First-principles data

Co3Ni5 [Pmm2, No. 25], neutral Co vacancy defect (v_Co) (site 3 of 3), 32-atom cell, Co-rich | optPBE-vdW (remark: doubtful: it includes the strain energy of another functional's geometry) | defect formation energy: 1.37 eV
KAsF6(010) [C2/m, No. 12], 15.4 Å film | DFT-LDA | ionization potential (IP): 9.80 eV
BaAuAgGe2 [I-4m2, No. 119], neutral Ge vacancy defect (v_Ge), 25-atom cell | HSE06 hybrid DFT | mean density of states in a window of roughly ±0.4 eV centred on E_F: 0.315 states/eV per atom
AgCoF4 [Cmmm], (010) surface, 3.6 Å film | PBEsol+U (remark: not the ground state) | ionization potential (IP): 7.08 eV